Simulation summary

## PbFe2F8 (space group I422)
PBE+U results
largest single-site spin moment (m_max): 4.410 μ_B

## ordered In0.5Ga2.5NAs2 (space group Pm)
PBEsol results
density of electronic states g(E) within roughly 0.4 eV on either side of the Fermi level: 0.108 states/eV per atom

## O4 Ta1 W1 (space group Cmmm)
PBE results
density of electronic states g(E) within roughly 0.2 eV on either side of the Fermi level: 0.431 states/eV per atom

## matlockite-type bismuthyl bromide
rev-vdW-DF2 results
average electron effective mass: 0.40 m_e

## Cu4 Nb1 Ti1 (space group F-43m), +3% biaxial strain in the (001) plane
MS2 results
density of electronic states g(E) within roughly 0.2 eV on either side of the Fermi level: 1.606 states/eV per atom

## Ag4 Ga1 La2 Zn1 (space group R-3m)
PBE results
mean atomic volume: 23 Å3/atom

## titanium monoxide (space group Fm-3m)
PBE results
density of electronic states g(E) within roughly 0.2 eV on either side of the Fermi level: 0.645 states/eV per atom

## ordered Ga0.5Al0.5Sb (space group C2/m)
r2SCAN results
density of electronic states g(E) within roughly 0.2 eV on either side of the Fermi level: 0.323 states/eV per atom
⟨vF⟩: 10.56 10⁵ m/s

## B2 Fe1 Mo1 W1 (space group Cmmm)
revPBE results
theoretical band gap: 0.0 eV

## RhCo (space group P-6m2), +1.5% biaxial strain in the (11-20) plane
rVV10 results
mean atomic volume: 13 Å3/atom

## ordered Cd0.5Zn0.5S (space group P3m1), -2.4% biaxial strain in the (10-10) plane
mBJ results
hole effective mass (harmonic mean over directions): 0.831 m_e

## As1 Nb1 S4 (space group I-4), on the lattice of SbNbS4
B3LYP results
theoretical band gap: 1.1 eV

## MgZnO2 (space group P3m1), -2% biaxial strain in the (0001) plane
rigid-ion Morse (force field) results
total energy per atom referenced to zero strain: 5.084 meV/atom
mean in-plane stress (negative in compression): -3.579 GPa

## Ge1 S4 Sb2 (space group R3m), +0.5% uniaxial strain along [0001]
LDA results
remark: doubtful: the k-points may have missed a band edge, or a crossing of bands
theoretical minimum vertical band gap: 0.352 eV

## ordered Ge0.5Si0.5C (space group P3m1), P3m1 order with 38% unlike pairs
PBEsol results
theoretical band gap: 2.0 eV

## lime (calcia)
PBEsol results
theoretical minimum vertical band gap: 3.938 eV
experiment: smallest direct gap = 6.88 eV (NaCl structure, 2 K, at X)